Calculated properties

Formula & Space group & System & Functional & Remark & Result & lab value \\
\hline
Y$_{2}$RuGa$_{4}$Si$_{2}$ & I4/mmm & - & phonons alone in r²SCAN, at 300 K & - & electronic mean free path ℓ at T = 300 K calculated with r²SCAN 4.7 nm & - \\
CsW2O6 & Fd-3m & - & r2SCAN & - & formation energy -2.3 eV per atom & - \\
Li5Cu(PO4)2 & Pm & - & HSE06 & - & formation energy -2.3 eV per atom & - \\
Sc$_{4}$Te$_{4}$Se & I4/m & spin-orbit: if heavy & Eliashberg theory (on r²SCAN's linear response, with PBEsol's spin-orbit correction) & - & clean-limit coherence length (r2SCAN, with any SOC correction) 2105 nm; λ$_{ep}$⟨(ħω)²⟩ in r²SCAN, including any correction for spin–orbit coupling 126 meV² & - \\
C40 CrSi$_{2}$ & - & - & Boltzmann equation in the hybrid HSE06 & - & off-diagonal fraction κ$_{OD}$/κ$_{L}$ at 300 K from phonon Boltzmann transport at the HSE06 level 1.32 %; ratio of maximum to minimum directional lattice thermal conductivity at 300 K from the Boltzmann transport equation with HSE06 1.40; smallest principal value of the HSE06 BTE lattice thermal conductivity tensor at 300 K 24.81 W/(m·K); mean relative phonon linewidth at 300 K (HSE06) 0.3 %; average lattice thermal conductivity at 300 K from the Boltzmann transport equation (HSE06) 28.10 W/(m·K) & thermal conductivity 6 W/(m K) (ceramic, 298 K, pressed and sintered) \\
RhCu2Al7 & P4/mnc & (103) surface & r2SCAN & - & surface energy 1.4 J/m^2 & - \\
Ge$_{2}$SeS & P2$_{1}$/m & - & HSE06, on the structure from r²SCAN+rVV10, of the electrons alone, at long wavelengths & - & Δn (HSE06) 0.165; refractive index from the HSE06 hybrid functional 3.368 & - \\
EuY2O4 & Fd-3m & (111) surface & r2SCAN & may be polar & surface energy 1.4 J/m^2 & - \\